Calculated properties

ordinary Si-Si bond near the interface between SiO2 and Si(001) (model 3), 1.6 Å into the Si from interface 1, total charge 0, reaction: Si-Si + H2 → Si-H + H-Si by HSE06 + transition-state theory with a kT/h prefactor (remark: one path at one site in one model; not checked against measurements) -> common logarithm of the zero-point-corrected back-reaction rate in s⁻¹ at 125 °C -6.9, common logarithm of the zero-point-corrected back-reaction rate in s⁻¹ at 400 °C 1.4
Si0.5Ge0.5(100) with each Si–Ge dimer capped by OH at Si and H at Ge, alternating sides along the row, etch step (*Ge)(*GeH)(*Si)Si(OH) + H2O(g) + H2O(g) → (*Ge)(*Si)Si(OH)2 + *GeH2 + H2O(g) (H2O breaking the Si-Ge dimer bond, with a second H2O as the proton's relay), silicon atom with starting bonds of 1.66 Å to oxygen, 2.36 Å to silicon and 2.40 and 2.46 Å to germanium, losing the 2.46 Å bond, 1.22 nm² simulation cell by r2SCAN+rVV10 (remark: one random arrangement of the alloy; so low a frequency is only rough) -> lower bound on the imaginary frequency of the transition state 130 1/cm
gaseous AlMeCl2, name: dichloro(methyl)aluminium by B2GP-PLYP-D3(BJ)//ωB97X-D3(BJ) (remark: not checked against measurements) -> AEA 0.77 eV, vertical detachment energy of the anion 1.89 eV
dissociative electron attachment to gas-phase CFBr3 yielding CFBr2⁻ + Br by CCSD(T)//ωB97X-D3(BJ) (remark: not checked against measurements) -> Eth (thermochemical, 0 K) 0.12 eV
TiN(111) capped by 1 ML O in the next-layer N positions, with one in three O bearing H, reaction [C5H13O2Si]* + Ru(tmm)(CO)3 → [C5H13O2Si]Ru(tmm)(CO)2* + CO (Ru(tmm)(CO)3 = tricarbonyl(trimethylenemethane)ruthenium) at a full inhibitor layer of trimethoxy(propyl)silane (bound by Si(nPr)(OMe)3 + H* → SiC5H13O2* + CH4O; 1.8 per nm²), less one molecule per cell,, supercell area of 1.62 nm² by r2SCAN+rVV10 (remark: not checked against measurements) -> transition-state energy referenced to the reactants at infinite separation 1.08 eV, activation energy Ea referenced to the adsorbed state 1.90 eV, E(adsorbed products) − E(separated reactants) 0.78 eV, reaction energy between isolated reactants and isolated products 1.11 eV
Zn2SiO4 glass, reaction Zn-O + H2O → Zn-OH + H-O of one molecule with one Zn-O bond, single site chosen for low TS energy, bond length: 1.88 Å, attacked Zn coordination: 5 O, leaving O coordination: 1 Si + 1 Zn, bond angle at that O: 145° by r2SCAN+rVV10 (remark: this method missed its lab check on reaction energies; a learned potential made the glass; other bonds change too; the search is unsure in glasses with a metal; the molecule falls apart with no barrier; includes a lasting rearrangement of the glass; includes a settling of the glass itself) -> ΔG of reaction at 25 °C, 1 bar per gas -0.76 eV, ΔG of reaction at 400 °C, 1 bar per gas -0.11 eV, ΔG of reaction at 900 °C, 1 bar per gas 0.72 eV
Zr3Au2Al in Fd-3m, r2SCAN structure by r2SCAN + SOC + Boltzmann transport with a constant mean free path (remark: the same calculation in r2SCAN missed its lab check) -> Hall carrier density at 295 K from the absolute value of the average Hall coefficient 0.856 ×10²² cm⁻³, Hall-effect mobility at 295 K per nm of carrier mean free path 2.17 cm2/V·s
(2,4-dimethylpentadienyl)(ethylcyclopentadienyl)ruthenium adsorbed on amorphous SiO2 with 4.1 Si-CH3 per nm², intact molecule, surface coverage 0.69 nm^-2 by RPBE-D3//r2SCAN+rVV10 (remark: not checked against measurements; one small patch, and a learned potential made the glass) -> ΔE_ads (negative means binding) -0.72 eV